First-principles data

| Crystal | System | Functional | Remark | IR intensity per cell with the field normal to the surface [km/mol] |
|---|---|---|---|---|
| α-cristobalite SiO2(101) slab bearing 4.9 single silanols (≡Si-OH) per square nanometer of surface | band of the antisymmetric deformation of CH3 bonded to C (4 modes per cell) at the reacting site after the step O-HfCl3* + iPrOH → O-HfCl2(OiPr)* + HCl (earlier: HfCl4 binds at O-H and loses Cl as HCl), cell area 1.6 nm² | rev-vdW-DF2 | not checked against measurements; the product may have lower forms | 7.4 |
| Si(110) covered with hydrogen except at the reacting site | band of the umbrella of SiH3 bonded to Ge (mixed with the umbrella of SiH3 bonded to Si; one mode per cell) at the reacting site after the step Si2H6(g) → SiH3* + SiH3* (at two bonded surface atoms (bare Si and bare Ge)), cell area 1.3 nm² | rev-vdW-DF2 | not checked against measurements; the product may have lower forms | 5.5 |